DFT results

In2ScAg2Pd (I4/mmm) | MACE-MPA-0 (machine-learned potential) (remark: doubtful: it relaxed to a cell whose proportions differ from the given one's by over 8%) | VRH shear modulus G: 18.64 GPa | modulus of elasticity (Hill average): 51.10 GPa | frequency of the highest optical mode at Γ in the computed cell: 204.8 1/cm | alloy formation enthalpy from the P4/mmm parent compounds In2ScPd3 and In2ScAg3: -6.479 meV per atom | Poisson's ratio (Voigt–Reuss–Hill average): 0.371 | longitudinal sound velocity v_l (polycrystalline): 3.288 km s⁻¹